DFT results

Crystal & Case & Method & Remark & Result \\
\hline
a-HfO$_{2}$ with an OH site density of 6.7 sites/nm² & reaction [C4H9S]* + Y(MeCp)3 → MeCp* + [C4H9S]Y(MeCp)2 (Y(MeCp)3 = tris(methylcyclopentadienyl)yttrium) at a full inhibitor layer of butanethiol (bound by BuSH + OH* → C4H9S* + H2O; 3.3 per nm²), less one molecule per cell,, surface cell area 1.19 nm², p = 10 Pa & transition-state theory on ωB97M-V//r²SCAN+rVV10 & not checked against measurements; from a constrained structure, not a true saddle; one patch of a glass that a learned potential made; the constraint may raise the top; the products lie above the transition state; the separated products may be too high; with estimated vibrations & log10 of the site-normalised net rate (s⁻¹) at 150 °C, parallel reactions not considered -21.2; log10 of the site-normalised net rate (s⁻¹) at 250 °C, parallel reactions not considered -13.4; log10 of the site-normalised net rate (s⁻¹) at 350 °C, parallel reactions not considered -10.2 \\
bare (0001) face of ruthenium & reaction HfCl4 → HfCl3* + Cl* at a full inhibitor layer of acetone (bound by acetone → C3H5O* + ½ H2; 4.4 per nm²), less one molecule per cell,, surface cell area 1.57 nm², p = 10 Pa & transition-state theory on optB88-vdW//r²SCAN+rVV10 & not checked against measurements; from a constrained structure, not a true saddle; the inhibitors move aside, over an unknown barrier; the product can fall back, so it assumes a further step that takes 1 s; with estimated vibrations & log10 of the site-normalised net rate (s⁻¹) at 150 °C, parallel reactions not considered -0.5; log10 of the site-normalised net rate (s⁻¹) at 250 °C, parallel reactions not considered -0.8; log10 of the site-normalised net rate (s⁻¹) at 350 °C, parallel reactions not considered -2.7 \\
bare (110) face of molybdenum & reaction MoF6 → MoF4* + F* + F* at a full inhibitor layer of 3-hexyne (bound by hexyne → C6H9* + ½ H2; 3.3 per nm²), surface cell area 1.54 nm², p = 10 Pa & transition-state theory on r²SCAN+rVV10 & not checked against measurements; from a constrained structure, not a true saddle; other bonds change too; the adsorbed precursor is ionized, so this holds only at about one per cell; the inhibitors move aside, over an unknown barrier; the product can fall back, so it assumes a further step that takes 1 s; the top is only an upper limit; the top may be a constrained point on the way into the layer; with estimated vibrations & log10 of the site-normalised net rate (s⁻¹) at 250 °C, parallel reactions not considered 3.0; log10 of the site-normalised net rate (s⁻¹) at 400 °C, parallel reactions not considered 1.1; log10 of the site-normalised net rate (s⁻¹) at 550 °C, parallel reactions not considered -1.3 \\
bare (110) face of tungsten & reaction Hf(MeCp)2Me2 → Hf(MeCp)Me2* + MeCp* (Hf(MeCp)2Me2 = dimethylbis(methylcyclopentadienyl)hafnium) at a full inhibitor layer of acetic acid (bound by AcOH → C2H3O2* + ½ H2; 7.4 per nm²), less one molecule per cell,, surface cell area 1.48 nm², p = 10 Pa & transition-state theory on optB88-vdW//r²SCAN+rVV10 & not checked against measurements; a surface atom is drawn up, over an unknown barrier; from a constrained structure, not a true saddle; its electronic state is in doubt; the final products' energy is unknown; the inhibitors move aside, over an unknown barrier; with estimated vibrations & log10 of the site-normalised net rate (s⁻¹) at 150 °C, parallel reactions not considered -70.2; log10 of the site-normalised net rate (s⁻¹) at 250 °C, parallel reactions not considered -57.4; log10 of the site-normalised net rate (s⁻¹) at 350 °C, parallel reactions not considered -48.7 \\
bare (111) face of copper & reaction Ru(tmm)(CO)3 → Ru(CO)3* + tmm* (Ru(tmm)(CO)3 = tricarbonyl(trimethylenemethane)ruthenium) at a full inhibitor layer of butyltrihydroxysilane (bound by Si(nBu)(OH)3 → SiC4H11O3* + ½ H2; 5.4 per nm²), less one molecule per cell,, surface cell area 1.48 nm², p = 10 Pa & transition-state theory on rev-vdW-DF2//r²SCAN+rVV10 & not checked against measurements; a lower path may exist; a surface atom is drawn up, over an unknown barrier; from a constrained structure, not a true saddle; its electronic state is in doubt; the final products' energy is unknown; the inhibitors move aside, over an unknown barrier; the reference layer relaxed to a lower form; with estimated vibrations & log10 of the site-normalised net rate (s⁻¹) at 150 °C, parallel reactions not considered -45.7; log10 of the site-normalised net rate (s⁻¹) at 250 °C, parallel reactions not considered -37.0; log10 of the site-normalised net rate (s⁻¹) at 350 °C, parallel reactions not considered -31.1 \\
SiOCH, modeled as methylated amorphous SiO$_{2}$ with 2.8 Si-CH$_{3}$ and 1.4 OH per nm² & reaction [C4H12NSi]* + Ru(C6H6)(chd) → [C4H12NSi]Ru(C6H6)* + chd (Ru(C6H6)(chd) = (benzene)(1,3-cyclohexadiene)ruthenium) at a full inhibitor layer of bis(dimethylamino)dimethylsilane (bound by SiMe2(NMe2)2 + H* → SiC4H12N* + C2H7N; 0.7 per nm²), surface cell area 1.45 nm², p = 10 Pa & transition-state theory on optB88-vdW//r²SCAN+rVV10 & not checked against measurements; from a constrained structure, not a true saddle; one patch of a glass that a learned potential made; the products lie above the transition state; the slab may have a lower form; with estimated vibrations & log10 of the site-normalised net rate (s⁻¹) at 150 °C, parallel reactions not considered -20.9; log10 of the site-normalised net rate (s⁻¹) at 250 °C, parallel reactions not considered -17.2 \\
clean TiN(100) & reaction [C4H10Si]H* + MoO2Cl2 → [C4H10Si]MoO2Cl* + HCl at a full inhibitor layer of butylsilane (bound by SiH3(nBu) → SiC4H11* + ½ H2; 5.6 per nm²), surface cell area 1.78 nm², p = 10 Pa & transition-state theory on rev-vdW-DF2//r²SCAN+rVV10 & not checked against measurements; from a constrained structure, not a true saddle; the final products' energy is unknown; the reference layer relaxed to a lower form; the top may be a constrained point on the way into the layer; with estimated vibrations & log10 of the site-normalised net rate (s⁻¹) at 250 °C, parallel reactions not considered -30.3; log10 of the site-normalised net rate (s⁻¹) at 400 °C, parallel reactions not considered -23.7; log10 of the site-normalised net rate (s⁻¹) at 550 °C, parallel reactions not considered -19.4 \\
bare (0001) face of cobalt & reaction RuCpEt(CO)2 → Ru(C5H5)(CO)2* + Et* (RuCpEt(CO)2 = dicarbonyl(cyclopentadienyl)(ethyl)ruthenium), surface cell area 0.84 nm², p = 10 Pa & transition-state theory on r²SCAN+rVV10 & this method missed its lab check on sticking probabilities; a lower path may exist; a structure isn't fully relaxed; with estimated vibrations & log10 of the site-normalised net rate (s⁻¹) at 150 °C, parallel reactions not considered 4.0; log10 of the site-normalised net rate (s⁻¹) at 250 °C, parallel reactions not considered 4.2; log10 of the site-normalised net rate (s⁻¹) at 350 °C, parallel reactions not considered 4.1; log10 of the site-normalised net rate (s⁻¹) at 450 °C, parallel reactions not considered 4.1 \\
amorphous Si$_{3}$N$_{4}$ with 4.3×10¹⁴ cm⁻² NH$_{2}$ and 4.3×10¹⁴ cm⁻² NH & reaction N-H* + HfCp(NMe2)3 → N-Hf(C5H5)(NMe2)2* + HNMe2 (HfCp(NMe2)3 = (cyclopentadienyl)tris(dimethylamido)hafnium), surface cell area 1.16 nm², p = 10 Pa & transition-state theory on r²SCAN+rVV10 & this method missed its lab check on sticking probabilities; a lower, reacted state exists; its edge-sharing tetrahedra may be unusually reactive; one patch of a glass that a learned potential made; the slab has a lower form & log10 of the site-normalised net rate (s⁻¹) at 150 °C, parallel reactions not considered 1.5; log10 of the site-normalised net rate (s⁻¹) at 250 °C, parallel reactions not considered 0.4; log10 of the site-normalised net rate (s⁻¹) at 350 °C, parallel reactions not considered -0.4; log10 of the site-normalised net rate (s⁻¹) at 450 °C, parallel reactions not considered -0.9 \\
Si(100)-(2×1), with one H on each dimer atom, carrying the product of Ru(chd)(CO)3 → Ru(chd)(CO)2* + CO & reaction RuH(chd)(CO)2* + H2 → RuH(chd)(CO)(H2)* + CO, surface cell area 1.18 nm², p = 10 Pa & transition-state theory on rev-vdW-DF2//r²SCAN+rVV10 & not checked against measurements; an unconfirmed saddle; other bonds change too; the saddle may be that of another motion; with estimated vibrations & log10 of the site-normalised net rate (s⁻¹) at 150 °C, parallel reactions not considered -20.3; log10 of the site-normalised net rate (s⁻¹) at 250 °C, parallel reactions not considered -16.0; log10 of the site-normalised net rate (s⁻¹) at 350 °C, parallel reactions not considered -13.0; log10 of the site-normalised net rate (s⁻¹) at 450 °C, parallel reactions not considered -10.9 \\
distorted cubic TaN(100), bare & reaction Hf(NEtMe)4 → Hf(NEtMe)3* + NEtMe* (Hf(NEtMe)4 = tetrakis(ethylmethylamido)hafnium), surface cell area 1.54 nm², p = 10 Pa & transition-state theory on r²SCAN+rVV10 & this method missed its lab check on sticking probabilities; a structure isn't fully relaxed; an approximate top, which may be no true saddle; the ideal slab's distortion is peculiar to this cell & log10 of the site-normalised net rate (s⁻¹) at 150 °C, parallel reactions not considered 4.1; log10 of the site-normalised net rate (s⁻¹) at 250 °C, parallel reactions not considered 4.0; log10 of the site-normalised net rate (s⁻¹) at 350 °C, parallel reactions not considered 3.9; log10 of the site-normalised net rate (s⁻¹) at 450 °C, parallel reactions not considered 3.8 \\